Computed values

r2SCAN+U predicts that Bi2NiGeO6 in R3 (300 K) has a κ_lat (a axis) of 3.9 W m⁻¹ K⁻¹, a lattice thermal conductivity κ_l in the b direction of 3.9 W m⁻¹ K⁻¹ and a κ_L along c of 4.0 W m⁻¹ K⁻¹.
r2SCAN predicts that LiMnO4 in Cmcm (at 300 K) has a κ_lat (a axis) of 2.4 W m⁻¹ K⁻¹, a lattice thermal conductivity κ_l in the b direction of 1.6 W m⁻¹ K⁻¹ and a κ_L along c of 1.2 W m⁻¹ K⁻¹.
r2SCAN gives La2GeS5 in P21/c (at 600 K) a lattice component of thermal conductivity (κ_l) of 0.91 W m⁻¹ K⁻¹, a lattice contribution to thermal conductivity in the isotopically pure limit of 0.91 W m⁻¹ K⁻¹, a lattice thermal conductivity at a crystallite size of 100 nm of 0.77 W m⁻¹ K⁻¹, a thermal diffusivity of the lattice of 0.54 mm²/s, a constant-volume heat capacity of 1.68 MJ/(m³ K) and a heat-capacity-weighted anharmonic linewidth-to-frequency ratio in percent of 4.6.
r2SCAN+rVV10 gives MgCdTe2 in P3m1 (at 300 K) a κ_lat (a axis) of 5.8 W m⁻¹ K⁻¹, a lattice thermal conductivity κ_l in the b direction of 5.8 W m⁻¹ K⁻¹ and a κ_L along c of 5.0 W m⁻¹ K⁻¹.